Compound  Symmetry  Case  Method  Remark  Result
rhombohedral titanium tantalum carbide Ti3TaC2  No. 166  neutral vacant Ti site (VTi), 24-atom cell, chemical potentials of the pure elements  PET-OMat-S (machine-learned potential)  -  formation enthalpy 4.24 eV
scheelite-type ScVO4  I41/a  Ni substituting for V, 1 in 4  SCAN+rVV10  -  net spin magnetic moment per cell 3 μB; largest local magnetic moment (spin contribution) 1.393 μB
Zr2TiNi9  P4/mmm  neutral Zr vacancy, 48-atom cell  r²SCAN  -  mean radial shift ⟨Δr⟩ of the defect's first neighbours (negative if inward) -0.082 Å; largest host-atom relaxation distance 0.102 Å
orthorhombic cobalt nickel silicide CoNiSi4  No. 59  Pd on the Co site (PdCo), 1 out of 4  GGA-PBEsol  doubtful  substitution energy E_sub 1.12 eV
(010) monoclinic indium gallium phosphide InGaP2 surface  No. 8  thickness t = 10.0 Å  HISS  -  IP 5.95 eV
monoclinic lithium barium gallium sulfide LiBa2GaS4  No. 11  As on the S site (AsS) (site 1 of 3), 1 out of 16  r²SCAN  -  net spin magnetic moment per cell 1 μB; largest local magnetic moment (spin contribution) 0.400 μB
orthorhombic lanthanum manganese ruthenium antimonide La3MnRu5Sb6  No. 35  two dopants in close proximity  r2SCAN+rVV10  -  density of states N(E) averaged over approximately EF ± 0.4 eV 0.593 states/eV per atom; spin polarization ratio near the Fermi energy -13.02 %; net spin magnetic moment per cell 7.284 μB; largest local magnetic moment (spin contribution) 3.770 μB
CoPtSe4  P2/m  sheet, 1 layer  LDA (VWN)  -  density of states N(E) averaged over approximately EF ± 0.2 eV 0.828 states/eV per atom